Calculated properties

PBEsol ΔSCF on r2SCAN geometries run on cubic yttrium(III) oxide, V_O-N_O associate, charge -1, atom: Y with 1 N at 2.23 Å and 4 O at 2.28 to 2.37 Å, 2.2 Å from the defect (remark: such values missed their lab check, which had only other elements) finished: ΔEB(Y 3d) relative to the same site in the perfect lattice = -1.09 eV, Y 3d BE shift referenced to the mean over Y sites in the pristine host = -1.01 eV